DFT results

Compound, System, Theory, Remark, ¹⁷O QCC (C_Q) [MHz]
a-InGaZnO4 (cooling rate 270 K/ps), "O atom (bonded to 3 In and 1 Zn at 2.10 to 2.28 Å), defect-free, quenched sample 2", r²SCAN with semicore states, such values missed their lab check; a learned potential made the glass, -3.32